{"compound": "monoclinic AgBr4Sc", "space_group": "P2/m", "system": "-2.4% strain along [001], no Poisson relaxation", "method": "PBE+D3(BJ)", "mean NN distance [Å]": 2.677, "distance from scandium to the closest atom in its first coordination shell [Å]": 2.626, "longest center-to-vertex distance in the Sc coordination polyhedron [Å]": 2.692}
{"compound": "monoclinic InSb3Te6", "space_group": "Cm", "system": "[001]–[010] shear strain: +3.6%", "method": "r²SCAN+D3(BJ)", "mean NN distance [Å]": 2.968, "distance from antimony to the closest atom in its first coordination shell [Å]": 2.914, "longest center-to-vertex distance in the Sb coordination polyhedron [Å]": 3.221}
{"compound": "tetragonal BiGa2LaO6", "space_group": "I-42m", "system": "same cell size and shape as LaBiAl2O6", "method": "GGA-PBE", "mean NN distance [Å]": 2.033, "average nearest-neighbor distance at the 6-coordinate Ga site [Å]": 1.939}
{"compound": "cubic O6Pb2RuTi", "space_group": "Fm-3m", "system": "same cell size and shape as Ba2TiRuO6", "method": "GGA-PBE", "mean NN distance [Å]": 2.174, "average nearest-neighbor distance at the 12-coordinate Pb site [Å]": 2.844}
{"compound": "orthorhombic ordered Nb0.25Ta0.75Ge", "space_group": "Pmmm", "system": "same cell size and shape as NbTa3Si4", "method": "GGA-PBE", "mean NN distance [Å]": 2.595, "average nearest-neighbor distance at the 4-coordinate Ge site [Å]": 2.596}
{"compound": "trigonal PtS8Sn3", "space_group": "P-3m1", "system": "same cell size and shape as Sn3PtSe8", "method": "rVV10", "mean NN distance [Å]": 2.640, "average nearest-neighbor distance at the 3-coordinate S site [Å]": 2.640}
{"compound": "Mn3Te4", "space_group": "R-3m", "system": "on the lattice of Pt3Te4", "method": "rev-vdW-DF2", "mean NN distance [Å]": 2.626, "average nearest-neighbor distance at the 6-coordinate Mn site [Å]": 2.608}
{"compound": "tetragonal ordered Hf0.5Zr0.5GeO4", "space_group": "I-4m2", "system": "same cell size and shape as HfZrSi2O8", "method": "GGA-PBEsol", "mean NN distance [Å]": 1.771, "average nearest-neighbor distance at the 4-coordinate Ge site [Å]": 1.710}
{"compound": "tetragonal ditantalum boride (Ta2B)", "space_group": "I4/mcm", "system": "same cell size and shape as Mo2B", "method": "r²SCAN", "mean NN distance [Å]": 2.382, "average nearest-neighbor distance at the 15-coordinate Ta site [Å]": 2.754}
{"compound": "orthorhombic BiSe4V", "space_group": "Cmcm", "system": "same cell size and shape as BiPSe4", "method": "r²SCAN", "mean NN distance [Å]": 2.342, "average nearest-neighbor distance at the 4-coordinate V site [Å]": 2.277}
{"compound": "trigonal MgO3Zn2", "space_group": "P3m1", "system": "-3% biaxial (0001) strain at constant perpendicular cell length", "method": "GGA-PBEsol", "mean NN distance [Å]": 1.930, "distance from zinc to the closest atom in its first coordination shell [Å]": 1.933, "longest center-to-vertex distance in the Zn coordination polyhedron [Å]": 1.942}
{"compound": "tetragonal Al3Ni2Rh", "space_group": "P4/mmm", "system": "same cell size and shape as Ir2RhAl3", "method": "GGA-PBE", "mean NN distance [Å]": 2.598, "average nearest-neighbor distance at the 8-coordinate Ni site [Å]": 2.587}
{"compound": "orthorhombic O4SnV", "space_group": "Cmmm", "system": "[100]–[001] shear strain: +3.6%", "method": "GGA-PBEsol", "mean NN distance [Å]": 1.939, "distance from tin to the closest atom in its first coordination shell [Å]": 2.037, "longest center-to-vertex distance in the Sn coordination polyhedron [Å]": 2.085}
{"compound": "orthorhombic Co11HfY", "space_group": "Imm2", "system": "[001]–[010] shear strain: +2.25%", "method": "GGA-PBEsol", "mean NN distance [Å]": 2.376, "distance from yttrium to the closest atom in its first coordination shell [Å]": 2.744, "longest center-to-vertex distance in the Y coordination polyhedron [Å]": 3.253}
{"compound": "monoclinic ordered Hg0.5Zn0.5S0.75Se0.25", "space_group": "Pm", "system": "same cell size and shape as Cd2Zn2S3Se", "method": "GGA-PBE", "mean NN distance [Å]": 2.433, "average nearest-neighbor distance at the 4-coordinate Hg site [Å]": 2.579}
{"compound": "trigonal ordered Ga0.5Al0.5N", "space_group": "P3m1", "system": "+2% strain along [0001], no Poisson relaxation", "method": "GGA-PBEsol", "mean NN distance [Å]": 1.925, "distance from nitrogen to the closest atom in its first coordination shell [Å]": 1.914, "longest center-to-vertex distance in the N coordination polyhedron [Å]": 1.985}
{"compound": "orthorhombic KLaO6Ti2", "space_group": "Amm2", "system": "+1% biaxial (001) strain at constant perpendicular cell length", "method": "GGA-PBEsol", "mean NN distance [Å]": 2.072, "distance from lanthanum to the closest atom in its first coordination shell [Å]": 2.614, "longest center-to-vertex distance in the La coordination polyhedron [Å]": 2.859}
{"compound": "trigonal N8Nb4Ta3Zr", "space_group": "P3m1", "system": "+1% biaxial (0001) strain at constant perpendicular cell length", "method": "r²SCAN", "mean NN distance [Å]": 2.220, "distance from niobium to the closest atom in its first coordination shell [Å]": 2.190, "longest center-to-vertex distance in the Nb coordination polyhedron [Å]": 2.246}
{"compound": "trigonal NiPd", "space_group": "P-3m1", "system": "-3% biaxial (0001) strain at constant perpendicular cell length", "method": "GGA-PBEsol", "mean NN distance [Å]": 2.472, "distance from nickel to the closest atom in its first coordination shell [Å]": 2.377, "longest center-to-vertex distance in the Ni coordination polyhedron [Å]": 2.571}
{"compound": "S", "space_group": "C2/m", "method": "GGA-PBE", "remark": "doubtful", "mean NN distance [Å]": 2.273, "cell length a [Å]": 7.112, "c lattice constant [Å]": 4.823, "∠(a, c) of the conventional cell [degrees]": 102.2, "average nearest-neighbor distance at the 6-coordinate S site [Å]": 2.798}
{"compound": "trigonal Au7Pd2Sn3", "space_group": "P3m1", "system": "same cell size and shape as Pd2Co7Sn3", "method": "GGA-PBEsol", "mean NN distance [Å]": 2.553, "first-shell ⟨d⟩ at the Au site [Å]": 2.691}
{"compound": "beta′-AgZn", "system": "+2% biaxial (001) strain at constant perpendicular cell length", "method": "r²SCAN", "mean NN distance [Å]": 2.758, "distance from zinc to the closest atom in its first coordination shell [Å]": 2.758, "longest center-to-vertex distance in the Zn coordination polyhedron [Å]": 2.758}
{"compound": "trigonal ordered W0.75Mo0.25S1.75Se0.25", "space_group": "P3m1", "system": "+2% biaxial (0001) strain at constant perpendicular cell length", "method": "PBE+D3(BJ)", "mean NN distance [Å]": 2.431, "distance from tungsten to the closest atom in its first coordination shell [Å]": 2.417, "longest center-to-vertex distance in the W coordination polyhedron [Å]": 2.533}
{"compound": "GaAlAsSb", "space_group": "R3m", "system": "+4.5% shear strain between [0001] and [1-100]", "method": "GGA-PBEsol", "mean NN distance [Å]": 2.513, "distance from antimony to the closest atom in its first coordination shell [Å]": 2.604, "longest center-to-vertex distance in the Sb coordination polyhedron [Å]": 2.645}